Calculated properties

Within DFT (r2SCAN), Li₄SrCaSi₂O₈ (#57) is found to have a conduction-band effective mass of 0.62 m₀.

C₁₂H₈F₂N₂ (#14) was studied in r2SCAN+rVV10, where its conduction-band effective mass equals 7.00 m₀.

Na₃LiNp₂O₆ (#2) was studied in DFT (r2SCAN), where its conduction-band effective mass equals 21.00 m₀.

Within r2SCAN+rVV10, C11H11F3O4 (C2) is found to have a conduction-band effective mass of 3.70 m₀.